Computed values

Formula & Space group & System & Method & Result \\
\hline
CrFe₉V₂ & P4/mmm, No. 123 & - & MACE-MPA-0 (machine-learned potential) & formation energy 0.00 eV/atom \\
C₂Mo₂N₃Ti₃ & R3m, No. 160 & at 8 GPa & r²SCAN & volume 9.7 Å³/atom \\